DFT results

DFT (PBEsol) predicts that InGaN2 (Pmc21) (remark: without LO-TO splitting) has a maximum zone-center phonon frequency (no LO-TO splitting) of 646 cm⁻¹.